Relaxed structures from a DFT study of Bi at the Σ13 (320)[001] symmetric tilt grain boundary in fcc Cu

They can include metastable forms and reference structures, such as a clean host or a free molecule. Learned potentials proposed many of the starting structures, and made any amorphous part.

A periodic cell (Cu150), relaxed in r2SCAN with the first 24 atoms held:
150
Lattice="5.3635 6.4461 0 -5.3635 6.4461 0 0 0 25.2424" pbc="T T T"
Cu -1.787 2.502 0
Cu 1.788 2.502 0
Cu -3.575 6.273 0
Cu 0 6.273 0
Cu 3.576 6.273 0
Cu 0 8.948 0
Cu -1.787 4.928 1.133
Cu 1.788 4.928 1.133
Cu 0 11.374 1.133
Cu 0 1.008 1.271
Cu -1.787 7.453 1.271
Cu 1.788 7.454 1.271
Cu 0 3.432 1.736
Cu -1.787 9.878 1.736
Cu 1.788 9.878 1.736
Cu 0 3.432 23.506
Cu -1.787 9.878 23.506
Cu 1.788 9.878 23.506
Cu 0 1.008 23.971
Cu -1.787 7.453 23.971
Cu 1.788 7.454 23.971
Cu -1.787 4.928 24.109
Cu 1.788 4.928 24.109
Cu 0 11.374 24.109
Cu -3.575 5.948 2.442
Cu 3.573 5.949 2.443
Cu 0.001 5.952 2.442
Cu -3.579 8.444 2.704
Cu -0.001 8.445 2.707
Cu 3.578 8.444 2.705
Cu -1.782 4.42 3.426
Cu 1.781 4.422 3.426
Cu -0.002 10.863 3.412
Cu -0.001 0.491 3.804
Cu -1.789 6.947 3.803
Cu 1.789 6.948 3.806
Cu 0 2.944 4.267
Cu -1.8 9.392 4.258
Cu 1.796 9.391 4.257
Cu -3.569 5.422 4.86
Cu -0.001 5.438 4.864
Cu 3.569 5.425 4.864
Cu -3.589 7.912 5.242
Cu -0.003 7.925 5.244
Cu 3.588 7.912 5.243
Cu -1.773 3.93 5.829
Cu 1.771 3.935 5.83
Cu -0.002 10.377 5.781
Cu -1.795 6.422 6.292
Cu 1.788 6.423 6.295
Cu 0.003 12.837 6.3
Cu 0.001 2.445 6.745
Cu -1.82 8.899 6.714
Cu 1.813 8.896 6.71
Cu -3.556 4.904 7.322
Cu -0.007 4.933 7.325
Cu 3.557 4.913 7.328
Cu -3.605 7.385 7.726
Cu -0.008 7.421 7.718
Cu 3.606 7.385 7.722
Cu -0.002 9.894 8.136
Cu -1.754 3.433 8.295
Cu 1.751 3.447 8.292
Cu -1.795 5.9 8.782
Cu 1.777 5.904 8.782
Cu 0.012 12.289 8.828
Cu -1.859 8.406 9.12
Cu 1.844 8.4 9.111
Cu 0.008 1.946 9.192
Cu -0.012 4.43 9.843
Cu -3.5 4.388 9.87
Cu 3.506 4.401 9.86
Cu -0.019 6.908 10.15
Cu -3.565 6.851 10.217
Cu 3.579 6.87 10.176
Cu -0.001 9.389 10.391
Cu 1.703 2.971 10.839
Cu -1.702 2.966 10.863
Cu -1.762 5.45 11.349
Cu 1.721 5.439 11.326
Cu 0.024 11.707 11.377
Cu 0.023 1.359 11.498
Cu -1.82 7.989 11.468
Cu 1.799 7.981 11.458
Cu -0.002 3.904 12.622
Cu -3.295 3.963 12.624
Cu 3.274 3.954 12.621
Cu 3.567 6.531 12.622
Cu -0.017 6.647 12.622
Cu -0.007 9.226 12.622
Cu 0.026 1.36 13.746
Cu -1.816 7.992 13.78
Cu 1.801 7.983 13.785
Cu 1.721 5.44 13.919
Cu -1.76 5.451 13.896
Cu 0.027 11.71 13.865
Cu -1.7 2.966 14.382
Cu 1.705 2.972 14.405
Cu 0.004 9.393 14.853
Cu -3.563 6.853 15.028
Cu -0.016 6.91 15.095
Cu 3.581 6.871 15.067
Cu -3.497 4.39 15.375
Cu -0.012 4.431 15.401
Cu 3.508 4.402 15.381
Cu 0.01 1.946 16.052
Cu -1.856 8.409 16.125
Cu 1.847 8.401 16.133
Cu 0.013 12.289 16.414
Cu -1.793 5.902 16.462
Cu 1.779 5.905 16.462
Cu -1.753 3.434 16.949
Cu 1.752 3.448 16.951
Cu 0 9.895 17.108
Cu -3.603 7.386 17.518
Cu -0.006 7.422 17.528
Cu 3.608 7.385 17.522
Cu -3.555 4.905 17.921
Cu -0.005 4.934 17.919
Cu 3.558 4.914 17.914
Cu 0.003 2.446 18.499
Cu -1.818 8.9 18.53
Cu 1.815 8.897 18.533
Cu 1.79 6.424 18.949
Cu 0.004 12.837 18.943
Cu -1.794 6.423 18.951
Cu -1.772 3.93 19.414
Cu 1.772 3.936 19.412
Cu -0.001 10.377 19.463
Cu -3.587 7.913 20.001
Cu -0.002 7.925 20.001
Cu 3.589 7.912 20
Cu -3.569 5.423 20.382
Cu -0.002 5.438 20.379
Cu 3.57 5.426 20.379
Cu 0.001 2.944 20.976
Cu -1.799 9.393 20.986
Cu 1.798 9.391 20.985
Cu 0.001 0.492 21.438
Cu -1.79 6.948 21.44
Cu 1.789 6.948 21.437
Cu -1.781 4.42 21.816
Cu 1.781 4.423 21.816
Cu -0.001 10.864 21.83
Cu -3.578 8.445 22.539
Cu 0 8.445 22.536
Cu 3.579 8.444 22.537
Cu -3.574 5.949 22.801
Cu 3.574 5.949 22.8
Cu 0.001 5.953 22.8

A periodic cell (BiCu149), relaxed in r2SCAN with the first 24 atoms held:
150
Lattice="5.3635 6.4461 0 -5.3635 6.4461 0 0 0 25.2424" pbc="T T T"
Cu -1.787 2.502 0
Cu 1.788 2.502 0
Cu -3.575 6.273 0
Cu 0 6.273 0
Cu 3.576 6.273 0
Cu 0 8.948 0
Cu -1.787 4.928 1.133
Cu 1.788 4.928 1.133
Cu 0 11.374 1.133
Cu 0 1.008 1.271
Cu -1.787 7.453 1.271
Cu 1.788 7.454 1.271
Cu 0 3.432 1.736
Cu -1.787 9.878 1.736
Cu 1.788 9.878 1.736
Cu 0 3.432 23.506
Cu -1.787 9.878 23.506
Cu 1.788 9.878 23.506
Cu 0 1.008 23.971
Cu -1.787 7.453 23.971
Cu 1.788 7.454 23.971
Cu -1.787 4.928 24.109
Cu 1.788 4.928 24.109
Cu 0 11.374 24.109
Cu -3.576 5.951 2.441
Cu 0.001 5.954 2.441
Cu 3.575 5.955 2.44
Cu -3.576 8.451 2.701
Cu -0.002 8.451 2.701
Cu 3.578 8.451 2.702
Cu -1.784 4.426 3.423
Cu 1.788 4.43 3.424
Cu -0.003 10.873 3.423
Cu 0.003 0.507 3.798
Cu -1.791 6.954 3.797
Cu 1.788 6.96 3.799
Cu 0.005 2.959 4.261
Cu -1.794 9.406 4.261
Cu 1.788 9.404 4.256
Cu -3.574 5.432 4.86
Cu 0.001 5.446 4.858
Cu 3.575 5.447 4.858
Cu -3.575 7.932 5.235
Cu -0.01 7.937 5.233
Cu 3.586 7.938 5.233
Cu -1.779 3.946 5.82
Cu 1.788 3.955 5.823
Cu -0.008 10.392 5.82
Cu -1.795 6.427 6.28
Cu 1.787 6.449 6.277
Cu 0.008 12.873 6.281
Cu 0.017 2.473 6.729
Cu -1.804 8.919 6.728
Cu 1.787 8.921 6.7
Cu -3.575 4.917 7.327
Cu 0.006 4.947 7.309
Cu 3.57 4.947 7.31
Cu -3.576 7.407 7.708
Cu -0.026 7.429 7.702
Cu 3.601 7.429 7.701
Cu -1.756 3.466 8.26
Cu 1.788 3.469 8.278
Cu -0.03 9.911 8.259
Cu -1.791 5.902 8.781
Cu 1.788 5.947 8.751
Cu 0.003 12.346 8.782
Cu 1.788 8.451 9.06
Cu 0.044 1.985 9.155
Cu -1.832 8.432 9.155
Cu -3.575 4.425 9.847
Cu 0.081 4.478 9.821
Cu 3.494 4.478 9.822
Cu -0.028 6.915 10.145
Cu 3.604 6.914 10.145
Cu -3.575 6.904 10.169
Cu -1.598 3.092 10.702
Cu -0.19 9.538 10.7
Cu 1.786 2.962 10.865
Cu -1.803 5.421 11.342
Cu 0.016 11.866 11.342
Cu 1.787 5.345 11.378
Cu -0.009 1.475 11.502
Cu -1.78 7.923 11.501
Bi 1.787 8.206 11.668
Cu -3.574 6.666 12.65
Cu -0.031 3.844 12.654
Cu -0.044 6.43 12.692
Cu 3.619 6.43 12.692
Cu -1.758 10.292 12.651
Cu 1.789 10.615 12.757
Cu -0.044 1.463 13.784
Cu -1.743 7.91 13.783
Cu 1.787 5.23 13.921
Cu -1.813 5.378 13.968
Cu 1.787 7.627 14.049
Cu 0.026 11.825 13.968
Cu -1.86 2.916 14.434
Cu 1.788 2.876 14.394
Cu 0.074 9.363 14.433
Cu -3.574 6.873 15.109
Cu -0.087 6.81 15.177
Cu 3.662 6.81 15.177
Cu -0.026 4.328 15.363
Cu 3.601 4.328 15.361
Cu -3.574 4.377 15.437
Cu 0.008 1.935 16.103
Cu -1.795 8.382 16.103
Cu 1.789 8.399 16.199
Cu 1.788 5.869 16.438
Cu -1.826 5.848 16.524
Cu 0.038 12.296 16.524
Cu 1.788 3.423 16.924
Cu -1.775 3.41 16.967
Cu -0.012 9.857 16.966
Cu -3.575 7.383 17.552
Cu -0.016 7.384 17.57
Cu 3.592 7.385 17.57
Cu 0.009 4.897 17.903
Cu 3.566 4.898 17.903
Cu -3.576 4.87 17.96
Cu 0.012 2.44 18.515
Cu -1.799 8.887 18.515
Cu 1.788 8.885 18.56
Cu -1.793 6.398 18.982
Cu 1.787 6.401 18.951
Cu 0.007 12.845 18.982
Cu -1.771 3.914 19.421
Cu 1.788 3.918 19.404
Cu -0.017 10.361 19.421
Cu -3.575 7.908 20.017
Cu -0.006 7.91 20.022
Cu 3.583 7.91 20.022
Cu -3.575 5.411 20.396
Cu 0.007 5.417 20.376
Cu 3.569 5.418 20.377
Cu 0.007 2.938 20.983
Cu -1.794 9.384 20.983
Cu 1.788 9.389 20.993
Cu 1.788 6.94 21.442
Cu 0.001 0.492 21.453
Cu -1.788 6.938 21.453
Cu -1.781 4.413 21.819
Cu 1.788 4.415 21.814
Cu -0.008 10.86 21.819
Cu -3.575 8.442 22.545
Cu 0 8.443 22.544
Cu 3.576 8.442 22.543
Cu -3.576 5.945 22.805
Cu 0.002 5.946 22.8
Cu 3.573 5.947 22.8

A slab (BiCu150), relaxed in r2SCAN with the first 24 atoms held:
151
Lattice="5.3635 6.4461 0 -5.3635 6.4461 0 0 0 37.28" pbc="T T F"
Cu 0.001 3.443 16.398
Cu -1.787 9.889 16.398
Cu 1.788 9.889 16.398
Cu 0.001 1.024 16.873
Cu -1.787 7.47 16.873
Cu 1.788 7.47 16.873
Cu -1.787 4.942 17.011
Cu 1.788 4.942 17.011
Cu 0.001 11.388 17.011
Cu -1.787 2.52 18.138
Cu 1.788 2.519 18.138
Cu -3.575 6.287 18.144
Cu 0.001 6.287 18.144
Cu 3.576 6.287 18.144
Cu 0.001 8.966 18.138
Cu -1.787 4.937 19.281
Cu 1.788 4.937 19.281
Cu 0.001 11.383 19.281
Cu 0.001 1.023 19.424
Cu -1.787 7.469 19.424
Cu 1.788 7.469 19.424
Cu 0.001 3.444 19.907
Cu -1.787 9.89 19.907
Cu 1.788 9.89 19.907
Cu 0.003 1.496 6.511
Cu -1.784 7.943 6.511
Cu 1.791 7.942 6.511
Cu -1.785 5.474 6.941
Cu 1.791 5.475 6.941
Cu 0.003 11.921 6.94
Cu -1.785 2.986 7.361
Cu 1.791 2.986 7.359
Cu 0.003 9.432 7.361
Cu -3.573 6.944 7.829
Cu 0.003 6.944 7.83
Cu 3.579 6.944 7.83
Cu -3.573 4.456 8.283
Cu 0.003 4.456 8.282
Cu 3.579 4.456 8.283
Cu 0.003 2.006 8.867
Cu -1.785 8.452 8.867
Cu 1.79 8.452 8.867
Cu -1.785 5.961 9.348
Cu 1.791 5.961 9.348
Cu 0.003 12.407 9.347
Cu -1.785 3.485 9.825
Cu 1.79 3.485 9.824
Cu 0.002 9.931 9.825
Cu -3.574 7.449 10.347
Cu 0.002 7.449 10.348
Cu 3.578 7.449 10.347
Cu -3.573 4.963 10.798
Cu 0.002 4.963 10.797
Cu 3.578 4.963 10.797
Cu 0.002 2.487 11.333
Cu -1.786 8.933 11.334
Cu 1.79 8.933 11.333
Cu 0.002 0.013 11.824
Cu -1.786 6.459 11.824
Cu 1.79 6.459 11.824
Cu -1.786 3.963 12.284
Cu 1.79 3.963 12.284
Cu 0.001 10.409 12.285
Cu 3.578 7.951 12.85
Cu -3.574 7.951 12.85
Cu 0.001 7.951 12.851
Cu -3.574 5.461 13.259
Cu 0.002 5.461 13.259
Cu 3.577 5.461 13.258
Cu 0.002 2.972 13.834
Cu -1.786 9.418 13.834
Cu 1.79 9.418 13.833
Cu 0.001 0.526 14.32
Cu -1.786 6.973 14.32
Cu 1.789 6.973 14.32
Cu -1.786 4.441 14.703
Cu 1.789 4.441 14.703
Cu 0.002 10.887 14.703
Cu -3.575 8.463 15.41
Cu 0.001 8.464 15.412
Cu 3.576 8.464 15.411
Cu -3.574 5.968 15.691
Cu 0.001 5.968 15.691
Cu 3.577 5.968 15.691
Cu -3.575 5.97 20.597
Cu 0 5.971 20.595
Cu 3.577 5.97 20.595
Cu -3.575 8.465 20.886
Cu 0 8.465 20.885
Cu 3.577 8.464 20.884
Cu -1.787 4.444 21.591
Cu 1.789 4.445 21.596
Cu 0.001 10.89 21.592
Cu 0.003 0.531 21.975
Cu -1.788 6.978 21.975
Cu 1.789 6.973 21.975
Cu 0.003 2.977 22.464
Cu -1.788 9.423 22.464
Cu 1.789 9.421 22.458
Cu -3.574 5.467 23.028
Cu -0.001 5.467 23.025
Cu 3.58 5.467 23.025
Cu -3.574 7.96 23.45
Cu 0.003 7.954 23.444
Cu 3.577 7.954 23.444
Cu -1.788 3.97 24.013
Cu 1.79 3.973 24.022
Cu 0.005 10.416 24.013
Cu 0.003 0.021 24.472
Cu -1.787 6.468 24.472
Cu 1.79 6.461 24.472
Cu -0.004 2.494 24.964
Cu -1.78 8.941 24.965
Cu 1.79 8.939 24.958
Cu -3.573 4.976 25.491
Cu -0.001 4.974 25.487
Cu 3.581 4.974 25.487
Cu 0.006 7.457 25.946
Cu 3.574 7.456 25.946
Cu -3.573 7.467 25.951
Cu -1.789 3.488 26.481
Cu 1.79 3.481 26.486
Cu 0.007 9.935 26.48
Cu -1.787 5.978 26.956
Cu 1.79 5.966 26.963
Cu 0.005 12.424 26.956
Cu 1.791 8.454 27.44
Cu -0.006 2.004 27.451
Cu -1.776 8.451 27.452
Cu -3.573 4.493 27.954
Cu -0.006 4.482 27.951
Cu 3.588 4.482 27.95
Cu -3.573 6.977 28.423
Cu -0.005 6.973 28.43
Cu 3.587 6.973 28.43
Cu 1.791 2.999 28.944
Cu -1.79 2.983 28.985
Cu 0.009 9.428 28.985
Cu -1.779 5.46 29.465
Cu 1.791 5.468 29.458
Cu -0.001 11.907 29.464
Cu 1.792 7.957 29.91
Cu -0.022 1.51 29.959
Cu -1.76 7.956 29.959
Cu 1.791 10.442 30.342
Cu -0.017 3.999 30.402
Cu -1.763 10.445 30.401
Cu -3.573 6.446 30.821
Cu 0.021 6.461 30.791
Cu 3.563 6.46 30.79
Bi 1.792 2.531 31.804

A slab (BiCu149), relaxed in r2SCAN with the first 24 atoms held:
150
Lattice="5.3635 6.4461 0 -5.3635 6.4461 0 0 0 37.28" pbc="T T F"
Cu 0.001 3.443 16.398
Cu -1.787 9.889 16.398
Cu 1.788 9.889 16.398
Cu 0.001 1.024 16.873
Cu -1.787 7.47 16.873
Cu 1.788 7.47 16.873
Cu -1.787 4.942 17.011
Cu 1.788 4.942 17.011
Cu 0.001 11.388 17.011
Cu -1.787 2.52 18.138
Cu 1.788 2.519 18.138
Cu -3.575 6.287 18.144
Cu 0.001 6.287 18.144
Cu 3.576 6.287 18.144
Cu 0.001 8.966 18.138
Cu -1.787 4.937 19.281
Cu 1.788 4.937 19.281
Cu 0.001 11.383 19.281
Cu 0.001 1.023 19.424
Cu -1.787 7.469 19.424
Cu 1.788 7.469 19.424
Cu 0.001 3.444 19.907
Cu -1.787 9.89 19.907
Cu 1.788 9.89 19.907
Cu 0.003 1.495 6.51
Cu -1.785 7.942 6.511
Cu 1.791 7.942 6.511
Cu -1.785 5.473 6.94
Cu 1.791 5.473 6.941
Cu 0.002 11.919 6.939
Cu -1.785 2.985 7.36
Cu 1.79 2.985 7.36
Cu 0.003 9.431 7.36
Cu -3.573 6.943 7.829
Cu 0.003 6.943 7.83
Cu 3.579 6.943 7.83
Cu -3.573 4.454 8.282
Cu 0.003 4.455 8.283
Cu 3.579 4.454 8.282
Cu 0.003 2.004 8.867
Cu -1.785 8.45 8.867
Cu 1.791 8.451 8.867
Cu -1.785 5.96 9.347
Cu 1.791 5.96 9.348
Cu 0.003 12.405 9.347
Cu -1.786 3.483 9.825
Cu 1.79 3.483 9.825
Cu 0.002 9.93 9.825
Cu -3.574 7.448 10.347
Cu 0.002 7.448 10.348
Cu 3.578 7.448 10.347
Cu -3.574 4.961 10.797
Cu 0.002 4.961 10.799
Cu 3.578 4.961 10.798
Cu 0.002 2.485 11.334
Cu -1.786 8.932 11.334
Cu 1.79 8.932 11.334
Cu 0.002 0.011 11.824
Cu -1.786 6.457 11.823
Cu 1.79 6.457 11.823
Cu -1.786 3.962 12.285
Cu 1.789 3.962 12.285
Cu 0.002 10.408 12.285
Cu -3.574 7.949 12.85
Cu 0.001 7.95 12.851
Cu 3.577 7.949 12.85
Cu -3.574 5.459 13.259
Cu 0.002 5.459 13.261
Cu 3.577 5.46 13.259
Cu 0.002 2.97 13.835
Cu -1.786 9.417 13.834
Cu 1.79 9.417 13.835
Cu 0.001 0.525 14.32
Cu -1.786 6.972 14.318
Cu 1.789 6.972 14.319
Cu -1.786 4.439 14.704
Cu 1.79 4.439 14.704
Cu 0.002 10.886 14.703
Cu -3.575 8.463 15.411
Cu 0 8.463 15.412
Cu 3.577 8.463 15.411
Cu -3.574 5.968 15.691
Cu 0.001 5.968 15.693
Cu 3.576 5.968 15.692
Cu -3.574 5.97 20.596
Cu 0 5.969 20.599
Cu 3.575 5.97 20.596
Cu -3.574 8.465 20.88
Cu 0.001 8.465 20.89
Cu 3.575 8.465 20.881
Cu -1.786 4.445 21.593
Cu 1.787 4.444 21.593
Cu 0.001 10.889 21.595
Cu 0.001 0.531 21.97
Cu -1.786 6.978 21.974
Cu 1.787 6.977 21.973
Cu 0 2.976 22.458
Cu -1.788 9.424 22.461
Cu 1.789 9.424 22.461
Cu -3.574 5.467 23.026
Cu 0.001 5.469 23.033
Cu 3.577 5.467 23.026
Cu -3.574 7.96 23.44
Cu 3.576 7.959 23.441
Cu 0.001 7.96 23.452
Cu -1.785 3.972 24.015
Cu 1.787 3.972 24.015
Cu 0.001 10.416 24.017
Cu 0.001 0.022 24.463
Cu -1.789 6.468 24.469
Cu 1.791 6.469 24.469
Cu 0.001 2.496 24.96
Cu -1.786 8.944 24.965
Cu 1.788 8.944 24.965
Cu -3.575 4.973 25.483
Cu 0.002 4.976 25.493
Cu 3.577 4.973 25.483
Cu -3.574 7.463 25.941
Cu 3.576 7.464 25.941
Cu 0.001 7.455 25.959
Cu -1.786 3.491 26.483
Cu 1.789 3.49 26.483
Cu 0.001 9.934 26.489
Cu 0.001 12.418 26.945
Cu -1.784 5.967 26.956
Cu 1.786 5.967 26.957
Cu 0.001 2.016 27.437
Cu -1.783 8.454 27.442
Cu 1.786 8.454 27.442
Cu -3.567 4.483 27.953
Cu 0.001 4.483 27.96
Cu 3.571 4.482 27.954
Cu -3.57 6.975 28.402
Cu 0.003 6.972 28.444
Cu 3.573 6.974 28.402
Cu -1.791 2.972 28.991
Cu 1.795 2.972 28.992
Cu 0.003 9.435 28.987
Cu -1.778 5.469 29.47
Cu 1.782 5.468 29.47
Cu 0.002 11.917 29.456
Cu 0.002 1.51 29.896
Cu -1.794 7.981 29.925
Cu 1.799 7.98 29.926
Cu 0.001 3.955 30.366
Cu -1.783 10.454 30.35
Cu 1.788 10.454 30.35
Cu -3.585 6.485 30.767
Cu 3.589 6.484 30.767
Bi 0.002 6.503 31.363

A slab (BiCu149), relaxed in r2SCAN with the first 24 atoms held:
150
Lattice="5.3635 6.4461 0 -5.3635 6.4461 0 0 0 37.28" pbc="T T F"
Cu 0.001 3.443 16.398
Cu -1.787 9.889 16.398
Cu 1.788 9.889 16.398
Cu 0.001 1.024 16.873
Cu -1.787 7.47 16.873
Cu 1.788 7.47 16.873
Cu -1.787 4.942 17.011
Cu 1.788 4.942 17.011
Cu 0.001 11.388 17.011
Cu -1.787 2.52 18.138
Cu 1.788 2.519 18.138
Cu -3.575 6.287 18.144
Cu 0.001 6.287 18.144
Cu 3.576 6.287 18.144
Cu 0.001 8.966 18.138
Cu -1.787 4.937 19.281
Cu 1.788 4.937 19.281
Cu 0.001 11.383 19.281
Cu 0.001 1.023 19.424
Cu -1.787 7.469 19.424
Cu 1.788 7.469 19.424
Cu 0.001 3.444 19.907
Cu -1.787 9.89 19.907
Cu 1.788 9.89 19.907
Cu 0.003 1.499 6.51
Cu -1.785 7.945 6.509
Cu 1.79 7.943 6.509
Cu -1.786 5.476 6.938
Cu 1.789 5.476 6.938
Cu 0.002 11.922 6.939
Cu -1.786 2.987 7.359
Cu 1.79 2.988 7.358
Cu 0.002 9.434 7.359
Cu -3.573 6.946 7.828
Cu 0.002 6.945 7.828
Cu 3.578 6.945 7.828
Cu -3.573 4.458 8.283
Cu 0.002 4.457 8.281
Cu 3.578 4.457 8.281
Cu 0.002 2.007 8.866
Cu -1.786 8.453 8.865
Cu 1.79 8.453 8.866
Cu -1.786 5.962 9.346
Cu 1.79 5.962 9.346
Cu 0.002 12.409 9.347
Cu -1.786 3.486 9.825
Cu 1.79 3.486 9.824
Cu 0.001 9.932 9.824
Cu -3.574 7.45 10.347
Cu 0.001 7.45 10.345
Cu 3.577 7.45 10.346
Cu -3.574 4.964 10.798
Cu 0.002 4.964 10.797
Cu 3.577 4.964 10.796
Cu 0.001 2.487 11.333
Cu -1.787 8.934 11.333
Cu 1.789 8.934 11.332
Cu 0.001 0.013 11.823
Cu -1.787 6.459 11.823
Cu 1.789 6.46 11.823
Cu -1.786 3.964 12.285
Cu 1.789 3.964 12.284
Cu 0 10.41 12.284
Cu -3.574 7.95 12.85
Cu 0.001 7.951 12.849
Cu 3.576 7.951 12.85
Cu -3.574 5.461 13.26
Cu 0.002 5.461 13.258
Cu 3.577 5.461 13.259
Cu 0.002 2.971 13.833
Cu -1.787 9.418 13.834
Cu 1.789 9.418 13.833
Cu 0.001 0.527 14.319
Cu -1.786 6.973 14.32
Cu 1.789 6.973 14.32
Cu -1.786 4.44 14.703
Cu 1.789 4.44 14.704
Cu 0.001 10.886 14.703
Cu -3.575 8.463 15.411
Cu 0.001 8.464 15.41
Cu 3.576 8.463 15.412
Cu -3.575 5.968 15.692
Cu 0.001 5.967 15.691
Cu 3.576 5.968 15.692
Cu -3.575 5.968 20.602
Cu 0 5.968 20.596
Cu 3.577 5.969 20.595
Cu -3.575 8.464 20.883
Cu 0.001 8.465 20.885
Cu 3.576 8.465 20.883
Cu -1.787 4.443 21.593
Cu 1.789 4.444 21.595
Cu 0.001 10.89 21.593
Cu 0.001 0.53 21.974
Cu -1.787 6.975 21.974
Cu 1.788 6.976 21.973
Cu 0.002 2.975 22.459
Cu -1.788 9.421 22.459
Cu 1.789 9.423 22.462
Cu -3.574 5.464 23.037
Cu 0.001 5.467 23.028
Cu 3.578 5.467 23.028
Cu -3.574 7.956 23.442
Cu 0.002 7.957 23.442
Cu 3.578 7.957 23.442
Cu -1.784 3.969 24.015
Cu 1.79 3.968 24.019
Cu 0 10.415 24.014
Cu 0.005 0.02 24.472
Cu -1.789 6.466 24.473
Cu 1.79 6.463 24.469
Cu 0.002 2.493 24.96
Cu -1.787 8.939 24.96
Cu 1.79 8.938 24.959
Cu -3.574 4.963 25.505
Cu -0.001 4.969 25.488
Cu 3.58 4.968 25.488
Cu -3.574 7.462 25.949
Cu 0.001 7.458 25.94
Cu 3.578 7.457 25.94
Cu -1.793 3.479 26.484
Cu 1.79 3.478 26.493
Cu 0.01 9.925 26.484
Cu 1.79 5.96 26.949
Cu -1.788 5.965 26.956
Cu 0.005 12.411 26.955
Cu -0.011 2.013 27.445
Cu 1.79 8.446 27.439
Cu -1.772 8.459 27.445
Cu -3.573 4.486 27.988
Cu -0.005 4.473 27.952
Cu 3.585 4.473 27.951
Cu -3.573 6.991 28.404
Cu 0.003 6.964 28.405
Cu 3.578 6.965 28.405
Cu -1.815 2.997 28.998
Cu 1.791 2.972 29.025
Cu 0.033 9.444 28.998
Cu 1.791 5.447 29.462
Cu -1.801 5.49 29.475
Cu 0.018 11.937 29.475
Cu -0.034 1.54 29.898
Cu 1.79 7.901 29.91
Cu -1.748 7.986 29.899
Cu -0.011 4.003 30.355
Cu -1.771 10.449 30.354
Cu -0.001 6.464 30.775
Cu 3.581 6.464 30.775
Cu -3.572 6.639 30.783
Bi 1.792 10.373 31.024
